Computed values

## Nb3B2 (P4/mbm)
rSCAN results
remark: doubtful: it includes the strain energy of another functional's geometry
formation energy per atom: -0.72 eV per atom

## BaCu (P63/mmc)
DFT-r2SCAN results
D(E) averaged from about 0.2 eV below to about 0.2 eV above EF: 0.664 states/eV per atom

## ordered In0.25Ga0.75Te (P3m1), at a (0001) biaxial strain of +2%
PBE+D3(BJ) results
a: 4.216 angstrom
unit cell dimension c: 16.50 angstrom

## In2SeS (P-3m1), sheet, 1 layer
r²SCAN+D3(BJ) results
remark: doubtful
ionization potential (IP): 6.41 eV

## rock-salt TiN (Fm-3m), O substituting for N, 1 in 16
DFT (LDA) results
D(E) averaged from about 0.4 eV below to about 0.4 eV above EF: 0.410 states/eV per atom

## GeSi3C3Sn (P3m1)
PET-OMAD-S (machine-learned potential) results
cell volume per atom: 13.9 Å³/atom

## Ga3PAsSb (010) (Cm), film thickness 4.1 Å
DFT-PBE results
EA: 3.77 eV

## Ru2GaP (P21), (001) surface, 9.7 Å film
DFT-PBE results
⟨dNN⟩: 2.372 angstrom
vertical distance between the film's topmost and bottommost nuclei: 8.105 angstrom
shortest interatomic distance: 2.294 angstrom